Calculated properties

Within GGA-PBE, Ti₂RhH₂ in I4/mmm, #139 is found to have a crystallographic density Dx of 6.66 g/cm3, an E_compound − E_competing phases of 91 meV/atom, an E_coh of 4.67 eV/atom and an electronic DOS g(EF) of 0.57 per eV per atom.
AgAl₂SbTe₂ in I4̄m2, #119 was studied in r2SCAN+rVV10, where its crystallographic density Dx equals 4.98 g/cm3 and its E_coh equals 3.39 eV/atom.
Within r2SCAN+D4, RhSe₃ in C2/m, #12 is found to have a crystallographic density Dx of 6.03 g/cm3, an E_compound − E_competing phases of 104 meV/atom and an electronic DOS g(EF) of 0.20 per eV per atom.
Cs₂W₂O₇ in P3̄m1, #164 was studied in r2SCAN meta-GGA, where its crystallographic density Dx equals 4.19 g/cm3 and its E_coh equals 5.67 eV/atom.